First-principles data

crystal  case  theory  remark  ¹⁷O quadrupole coupling C_Q (eQV_zz/h) [MHz]
InGaZnO4 quenched into the amorphous state at 270 K ps⁻¹  O atom (bonded to 2 In and 2 Zn; 3.37 Å from the defect) at an O vacancy (charge +2; the missing O was bonded to 1 In, 1 Ga and 2 Zn; nearest metals Zn at 1.6 Å, In at 2.3 Å, Zn at 2.3 Å, Ga at 2.7 Å and In at 3.4 Å)  LAK on r2SCAN geometries  such values missed their lab check; a learned potential made the glass  1.78